First-principles data

Task: estimate the DFT (r2SCAN) result for PbCd2UO6 in R-3.
Answer: nearest-neighbour U–O distance 2.09 Å, nearest-neighbour Cd–O distance 2.20 Å and nearest-neighbour Pb–O distance 2.52 Å

Task: estimate the DFT (r2SCAN) result for trigonal AgBa<sub>3</sub>Te<sub>2</sub>O<sub>9</sub> in P-3m1.
Answer: n(Te 5p) per atom summed over filled states 1.4, occupied Te 5p band center relative to the Fermi level -6.69 eV, n(O 2p) per atom summed over filled states 5.1 and occupied O 2p band center relative to the Fermi level -3.86 eV

Task: estimate the DFT (r2SCAN) result for La4MgNi in F-43m.
Answer: n(La 5d) per atom summed over filled states 2.4, occupied La 5d band center relative to the Fermi level -1.24 eV, n(La 4f) per atom summed over filled states 0.1, occupied La 4f band center relative to the Fermi level -1.07 eV, n(Ni 3d) per atom summed over filled states 8.8 and occupied Ni 3d band center relative to the Fermi level -2.08 eV

Q: What does DFT (r2SCAN) give for orthorhombic Al<sub>3</sub>MoNb<sub>12</sub> in Pmmm?
A: The principal EFG component V<sub>zz</sub> at the Mo site is 1.90 ×10²¹ V/m², the quadrupole asymmetry parameter for molybdenum is 0.90, the Mo quadrupolar coupling magnitude is 1.01 MHz and the highest NQR transition frequency for Mo is 0.271 MHz.

Task: estimate the r2SCAN shifted to the HSE06 gap result for orthorhombic ZnAgLiF<sub>4</sub> in Imma.
Answer: energy at which direct absorption first reaches 1 per micrometre 4.48 eV, calculated onset energy in excess of the band gap E<sub>g</sub> 0.69 eV, energy at which direct absorption first reaches 10 per micrometre 7.03 eV, optical absorption coefficient for vertical transitions at a wavelength of 589 nm 0.00 per μm and limiting efficiency of a 0.5-micrometre-thick solar cell based on the direct absorption spectrum 0.0 %

Task: estimate the r2SCAN+rVV10 result for monoclinic TmCe<sub>2</sub>Rb<sub>3</sub>S<sub>6</sub> in C2/m.
Answer: total magnetic moment without the Tm 4f contribution 0.00 μB per formula unit

Task: estimate the DFT (r2SCAN) result for monoclinic ordered In<sub>0.5</sub>Ga<sub>0.5</sub>F<sub>2</sub> in C2/m.
Answer: n-type DOS effective mass 0.79 m_0, N<sub>c</sub> at 300 K 1.8e+19 per cm³, energy separation between the two lowest conduction bands 0.78 eV, effective mass of a hole (m*<sub>h</sub>) 2.6 m_0, effective hole mass for density of states calculations 4.9 m_0 and effective density of states at the valence band edge at 300 K 2.7e+20 per cm³

Q: What does DFT (r2SCAN) give for rhombohedral Y<sub>8</sub>CAs<sub>3</sub>Se<sub>4</sub> in R-3m?
A: The mean atomic volume is 23.4 Å³/atom.